DFT results

Task: estimate the DFT (PBEsol) result for B substituting for Ge (site 5 of 7) in SiGe7 in P3m1 (1 in 28).
Answer: ΔE<sub>sub</sub> 0.9 eV